First-principles data

Crystal; Space group; Case; Method; Result
Sb3Se2; R-3m, no. 166; under biaxial strain of -2.4% in the (0001) plane; r2SCAN+SOC; V/N 28.1 Å³/atom
La4Zr4BiPb3; I4mm, no. 107; -; DFT (PBEsol); "polycrystalline longitudinal elastic wave velocity vl 3.260 km/s; vt (polycrystal) 1.484 km/s; Debye temperature (elastic) 162.8 K"